NTi (Fm$\bar{3}$m, No. 225), close-packed ledge of type B (triangular microfacet) on the (111) surface, Ti-terminated,, unreconstructed single-layer step, vicinal (331) surface, terrace width 6.0 Å, second most stable edge termination in PBEsol at mid-range chemical potentials, lowest-coordinated atom Ti (CN 2), deficit of 0.33 N atoms per period relative to bulk and terraces / DFT-PBEsol / lowering of the step energy by relaxation (per period): 152 meV / number of missing neighbours per period (within 2.53 Å, beyond the terraces'): 2 / step period: 2.98 Å / step height: 2.43 Å